Calculated properties

According to r²SCAN+rVV10, HfO2:Sc (Pca2₁, 6.25% cation-site substitution, 1.56% of O sites vacant for charge balance) (film constrained in plane to the (111) net of the polar phase, biaxially strained by +1%, own lowest-energy orientation, alloy modeled by one Hf30Sc2O63 SQS) has an effective coordination number (ECN) of Sc of 6.1, a mean Sc bond length of 2.140 angstrom, an effective coordination number (ECN) of Hf of 6.7, a mean Hf bond length of 2.134 angstrom, an effective coordination number (ECN) of O of 3.4 and a mean O bond length of 2.134 angstrom.
At the DFT-r2SCAN level, a complex of a Cd atom occupying a Zn lattice site and a vacant Zn site in zinc-blende SZn (F-43m, #216) (in the most stable geometry along its diffusion pathway) (remark: a rival form or path lies close; not checked against measurements) shows a minimum eigenvalue of the elastic dipole tensor P(q = -2), electron chemical potential at the VBM (positive for a defect that expands the host) of -0.4 eV, a second-largest principal value of the elastic dipole tensor P_ij at q = -2 with the Fermi level at the valence band edge (positive sign for expansion) of 0.4 eV and a maximum principal elastic dipole, charge -2, E_F − E_VBM = 0 (positive for expansion) of 0.9 eV.
According to DD-PBE0 on HSE06 geometries, a complex of a La atom occupying an Al lattice site and an Y atom occupying an Al lattice site in α-Al2O3 (charge -1, spin 1/2, about C1 symmetry, nucleus: Al with 6 O at 1.78 to 2.06 Å, 4.89 Å from the atom with the most spin) has a ²⁷Al nuclear quadrupole coupling constant (NQCC) of -13.9 MHz and a spin-up minus spin-down electron count in the atom's Voronoi cell of 0.008 electrons.
At the r²SCAN ΔSCF level, a complex of a Be atom occupying a Ga lattice site and Be in an interstitial position in GaN (charge +1, atom: Be with 3 N at 1.59 to 1.77 Å and 1 Be at 1.90 Å, part of the defect) (remark: such values missed their lab check, which had only other elements; functionals differ on Be's initial-state shifts) shows a Be 1s BE shift due to initial-state effects, relative to the Be-on-Ga defect at q = -1 of 1.43 eV and a Be 1s XPS shift due to final-state effects (referenced to beryllium substituting for gallium in the -1 charge state) of 0.09 eV.
According to G0W0@ωB97X-D3(BJ)//ωB97X-D3(BJ), gaseous GaMe(NHMe) (name: methyl(methylamido)gallium) (remark: not checked against measurements) has a binding energy of occupied level 1 counted down from the HOMO, degenerate levels counted once of 7.5 eV, a binding energy of occupied level 2 counted down from the HOMO, degenerate levels counted once of 8.8 eV, a binding energy of occupied level 3 counted down from the HOMO, degenerate levels counted once of 10.5 eV, a binding energy of occupied level 4 counted down from the HOMO, degenerate levels counted once of 11.1 eV, a binding energy of occupied level 5 counted down from the HOMO, degenerate levels counted once of 13.0 eV and a binding energy of occupied level 6 counted down from the HOMO, degenerate levels counted once of 13.3 eV.
At the DFT-r2SCAN level, an O atom (bonded to 1 In and 2 Ga; 3.29 Å from the defect) at interstitial H (charge -1; as a hydroxyl; nearest metals Ga at 2.4 Å, In at 2.8 Å, Ga at 2.9 Å, Ga at 3.1 Å and Ga at 3.4 Å) in amorphous In-Ga oxide (In:Ga = 1:2) (remark: not checked against measurements; a learned potential made the glass; metals trap two of the electrons, and in HSE06 such forms are almost never as stable as charge +1; without the cell's charged background, about 0.2 eV higher per unit of positive charge; with the core hole its sign may differ) shows an initial-state O 1s core-level binding energy shift relative to the O average in the defect-free film of -0.85 eV and an initial-state ΔBE(O 1s) vs. the same atom without the defect of 0.01 eV.
According to RPBE, Mn substituting for Al at the coincidence interface of Al-terminated θ-CuAl2(001) with Ta-terminated WC-type TaN(0001) (one solute atom per 1.08 nm², matched at 3:15 surface cells, rotated by 15°, TaN strained by 0.1% and -3.7%) (remark: the same calculation in r2SCAN missed its lab check; an idealized interface, with no sites tried inside the TaN; the fracture surfaces are metastable; the conductor would break within itself first) has an effect of solute on work of separation, per solute atom, Rice-Wang (positive = cohesion-enhancing, negative = embrittling), CuAl2-side fracture surface carrying the solute of -0.91 eV.
According to DFT-HSE06, La on Hf's site next to W on Hf's site in monoclinic HfO2 (P21/c) (charge -1, spin 1, about C1 symmetry, nucleus: Hf with 7 O at 2.04 to 2.24 Å, 3.38 Å from the atom with the most spin) (remark: hardly checked against measurements for such a metal; the isotropic part lacks core polarization) has an A_iso(¹⁷⁷Hf) of 8.70 MHz and a ¹⁷⁷Hf dipolar HFC A_dip (A∥ = A_iso + 2A_dip) of 0.27 MHz.